{"compound": "Cs2Ga2TeSe3", "space_group": "P1", "system": "(1-20) surface", "method": "DFT-r2SCAN", "surface energy [J/m2]": 0.1}
{"compound": "Sr2N", "space_group": "R-3m", "system": "(0001) surface", "method": "DFT-r2SCAN", "surface energy [J/m2]": 0.4}
{"compound": "Hf4TlGaPbN2(10-11) slab", "space_group": "P3m1", "method": "DFT-r2SCAN", "surface energy [J/m2]": 1.2}
{"compound": "In2SbTe(1 1 1) slab", "space_group": "P4/mmm", "method": "r2SCAN+rVV10", "surface energy [J/m2]": 0.5}
{"compound": "Ga15AlHfSn7O40(0 2 -1) slab", "space_group": "P1", "method": "DFT-r2SCAN", "surface energy [J/m2]": 1.1}
{"compound": "Cs2Th2Se5(0 2 1) slab", "space_group": "Cmc21", "method": "r2SCAN+rVV10", "surface energy [J/m2]": 0.5}
{"compound": "Sc2Hf2TaSi3", "space_group": "Cmcm", "system": "(001) surface", "method": "DFT-PBEsol", "surface energy [J/m2]": 1.8}
{"compound": "Li3CuGa2Al2Ge8N16(1 2 -1) slab", "space_group": "Pm", "method": "DFT-r2SCAN", "surface energy [J/m2]": 1.9}
{"compound": "La2GeS(10-17) slab", "space_group": "R-3m", "method": "r2SCAN+rVV10", "surface energy [J/m2]": 1.0}
{"compound": "ZnBeSe2(1 0 0) slab", "space_group": "Pm", "method": "DFT-r2SCAN", "surface energy [J/m2]": 0.4}
{"compound": "W2Re3O2N8H5", "space_group": "Cm", "system": "(100) surface", "method": "r2SCAN+rVV10", "remark": "may be polar", "surface energy [J/m2]": 5.5}
{"compound": "Zr5W3Re4Si6(1 0 1) slab", "space_group": "Amm2", "method": "DFT-r2SCAN", "surface energy [J/m2]": 2.6}
{"compound": "LiCaPO4", "space_group": "I-4", "system": "(001) surface", "method": "DFT-r2SCAN", "surface energy [J/m2]": 0.8}
{"compound": "Sr2ZnTaO5F(1 1 -2) slab", "space_group": "Pc", "method": "DFT-r2SCAN", "surface energy [J/m2]": 1.1}
{"compound": "Fe2GeAs(1 0 0) slab", "space_group": "P21/c", "method": "DFT-r2SCAN", "surface energy [J/m2]": 1.1}
{"compound": "HgZnSi2As4(1 0 2) slab", "space_group": "I-4", "method": "r2SCAN+rVV10", "surface energy [J/m2]": 0.8}
{"compound": "Cs5RbPtTe2", "space_group": "Pnma", "system": "(011) surface", "method": "r2SCAN+rVV10", "remark": "perhaps lowered by a distortion", "surface energy [J/m2]": 0.3}
{"compound": "Mg4In3Al5S16", "space_group": "P-1", "system": "(2-10) surface", "method": "r2SCAN+rVV10", "remark": "may be polar", "surface energy [J/m2]": 0.8}
{"compound": "PrScS3(1 2 1) slab", "space_group": "Pnma", "system": "another cut of the same face", "method": "DFT-r2SCAN", "surface energy [J/m2]": 0.8}
{"compound": "Ni5Al6(0 0 1) slab", "space_group": "Immm", "system": "spin-paired calculation", "method": "DFT-r2SCAN", "surface energy [J/m2]": 1.8}
{"compound": "Ta2Se", "space_group": "P4/ncc", "system": "(001) surface", "method": "r2SCAN+D4", "surface energy [J/m2]": 0.2}
{"compound": "Ti15Sn4OsO40", "space_group": "P-1", "system": "(001) surface", "method": "DFT-r2SCAN", "surface energy [J/m2]": 1.3}
{"compound": "BiSiAsO6(2-1-12) slab", "space_group": "P312", "method": "DFT-r2SCAN", "surface energy [J/m2]": 1.0}
{"compound": "ZrWMo(0 1 0) slab", "space_group": "Imma", "method": "DFT-PBEsol", "surface energy [J/m2]": 3.0}